Computed values

formula, space group, system, functional, remark, E_surf [J/m2]
MgMnO4 (001), P-1, -, r2SCAN meta-GGA, -, 0.45
rocksalt SnSe (100), -, -, r2SCAN+rVV10, -, 0.34
Fe6Ga5, C2/m, (201) surface, r2SCAN meta-GGA, -, 1.66
Pt5Ga3 (011), Pmma, -, r2SCAN meta-GGA, -, 1.37
Li2SiTeO6 (0001), R3, -, r2SCAN+rVV10, -, 0.44
SnO2, P21/c, (10-1) surface, r2SCAN+rVV10, -, 1.82
ThGe, P63/mmc, (11-20) surface, r2SCAN meta-GGA, -, 0.87
PbAu2O4 (301), I4_1/a, -, r2SCAN meta-GGA, may be polar, 1.07
CuNiTe2 (0001), P-3m1, no spin, r2SCAN meta-GGA, -, 0.08
Ca4P2O (100), I-42d, -, r2SCAN+rVV10, may be polar, 1.01
zincblende GaN (110), -, -, r2SCAN meta-GGA, -, 2.02
Li9Ir8Al19 (0001), P-31m, -, r2SCAN meta-GGA, -, 1.34
La2Zn2O2Te2Se (116), I-4m2, -, r2SCAN meta-GGA, -, 0.62
G-phase Sc6Ni16Ge7 (110), -, -, r2SCAN meta-GGA, -, 1.76
SrCaLaTaO6 (112), P2_1, -, r2SCAN meta-GGA, -, 1.26
Zn2SnSiP4 (114), I-4, -, r2SCAN meta-GGA, -, 0.99
Mg3Zn7F20 (105), P2/m, -, r2SCAN meta-GGA, -, 0.62
Li4MgGa2SnO8, P43212, (001) surface, r2SCAN meta-GGA, -, 0.95
ZnBeAlPN4, Pna21, (100) surface, r2SCAN meta-GGA, -, 1.81
Ge5S6, F-43m, (331) surface, r2SCAN meta-GGA, may be polar, 0.45
KScSe2, R-3m, (10-17) surface, r2SCAN meta-GGA, -, 0.41
cristobalite-type BPO4 (100), I-4, another cut, r2SCAN meta-GGA, -, 2.27
PbRh3O6 (001), Cmcm, -, r2SCAN meta-GGA, -, 0.38
LiAg7Hg3Sn4TcTe8Se8 (-111), P1, -, r2SCAN+rVV10, may be polar, 0.35